First-principles data

DFT-r2SCAN run on hexagonal Laves phase HfAl2, (10-11) facet, top layer a half layer of Al, then 2 Al finished: perpendicular relaxation of the outermost aluminum atoms away from the slab's central plane = -0.21 Å